First-principles data

crystal; space group; method; remark; result
C21H18O7; P1, no. 1; r2SCAN+rVV10; -; "elastic constant (C44) 7.7 GPa; elastic constant (C55) 5.9 GPa; elastic constant (C66) 4.2 GPa; elastic constant (C14) 0.3 GPa; elastic constant (C15) -0.3 GPa; elastic constant (C16) -1.1 GPa"
graftonite Fe3(PO4)2; P21/c, no. 14; r2SCAN+U; -; "elastic constant (C44) 37.9 GPa; elastic constant (C55) 34.4 GPa; elastic constant (C66) 52.3 GPa; elastic constant (C15) 8.7 GPa; elastic constant (C25) -3.0 GPa; elastic constant (C35) 7.7 GPa"
NaCeS2; R-3m; r²SCAN; -; "elastic constant (C11) 95.5 GPa; elastic constant (C12) 27.6 GPa; elastic constant (C13) 22.7 GPa; elastic constant (C33) 55.4 GPa; elastic constant (C44) 22.1 GPa; elastic constant (C14) 1.7 GPa"
Bi2Si2O7; C2/m, no. 12; r²SCAN; elastically unstable; "elastic constant (C44) 52.1 GPa; elastic constant (C55) 74.3 GPa; elastic constant (C66) -17.6 GPa; elastic constant (C15) -19.1 GPa; elastic constant (C25) 32.6 GPa; elastic constant (C35) 10.5 GPa"
Zn3MnF8; Cm; r2SCAN+U; -; "elastic constant (C44) 9.2 GPa; elastic constant (C55) 9.2 GPa; elastic constant (C66) 12.6 GPa; elastic constant (C15) 12.3 GPa; elastic constant (C25) 7.2 GPa; elastic constant (C35) 15.0 GPa"
Ba2Ni2Sb2N; C2/m, no. 12; r²SCAN; -; "elastic constant (C11) 61.7 GPa; elastic constant (C12) 39.7 GPa; elastic constant (C13) 30.5 GPa; elastic constant (C22) 106 GPa; elastic constant (C23) 39.5 GPa; elastic constant (C33) 101 GPa"
Ca2YNbO6; P21/c, no. 14; r²SCAN; -; "elastic constant (C44) 83.1 GPa; elastic constant (C55) 71.0 GPa; elastic constant (C66) 87.1 GPa; elastic constant (C15) 0.1 GPa; elastic constant (C25) 14.3 GPa; elastic constant (C35) -17.0 GPa"
SmMnSbO; P4/nmm, no. 129; r²SCAN; -; "elastic constant (C11) 140 GPa; elastic constant (C12) 43.9 GPa; elastic constant (C13) 45.3 GPa; elastic constant (C33) 91.8 GPa; elastic constant (C44) 31.4 GPa; elastic constant (C66) 48.6 GPa"
Ba3CaPt2; C2/m, no. 12; r2SCAN+rVV10; -; elastic constant (C46) 3.1 GPa
HfRhGe; P-62m, no. 189; r²SCAN; -; "elastic constant (C11) 297 GPa; elastic constant (C12) 126 GPa; elastic constant (C13) 153 GPa; elastic constant (C33) 272 GPa; elastic constant (C44) 92.7 GPa"
claudetite II (As2O3); -; r2SCAN+rVV10; -; "elastic constant (C11) 52.4 GPa; elastic constant (C12) 22.7 GPa; elastic constant (C13) 12.8 GPa; elastic constant (C22) 60.7 GPa; elastic constant (C23) 2.5 GPa; elastic constant (C33) 25.6 GPa"
LaIr; Cmcm, no. 63; r²SCAN; -; "elastic constant (C11) 124 GPa; elastic constant (C12) 71.2 GPa; elastic constant (C13) 76.4 GPa; elastic constant (C22) 114 GPa; elastic constant (C23) 90.9 GPa; elastic constant (C33) 130 GPa"
MnCr2S4; C2/m; r²SCAN; -; "elastic constant (C11) 130 GPa; elastic constant (C12) 48.9 GPa; elastic constant (C13) 35.4 GPa; elastic constant (C22) 164 GPa; elastic constant (C23) 29.6 GPa; elastic constant (C33) 130 GPa"
Pd4GeSi3; Pm, no. 6; r²SCAN; -; "elastic constant (C44) 77.6 GPa; elastic constant (C55) 96.4 GPa; elastic constant (C66) 79.3 GPa; elastic constant (C15) 3.4 GPa; elastic constant (C25) 0.6 GPa; elastic constant (C35) -5.3 GPa"
Sc4CTe2S; P2/m, no. 10; r²SCAN; -; "elastic constant (C11) 166 GPa; elastic constant (C12) 41.1 GPa; elastic constant (C13) 53.1 GPa; elastic constant (C22) 179 GPa; elastic constant (C23) 55.6 GPa; elastic constant (C33) 177 GPa"
CeRu3B2; P6/mmm; r²SCAN; -; "elastic constant (C11) 408 GPa; elastic constant (C12) 175 GPa; elastic constant (C13) 147 GPa; elastic constant (C33) 406 GPa; elastic constant (C44) 96.4 GPa"